Simulation summary

- tetragonal ordered Ga0.5In0.5YN2 in No. 123: GGA-PBEsol formation energy -0.81 eV per atom